* the reaction O2* → 2 O* on Ru(0001) precovered with 1.3 hfac per nm², 1.59 nm² cell, hfac: hexafluoroacetylacetonate: RPBE//rev-vdW-DF2 (remark: an adsorbed state may be short-lived; it may split as it lands; no saddle was found on the path; the top lies below the separated reactants or products) energy of the proposed path's top above the adsorbed reactant -0.01 eV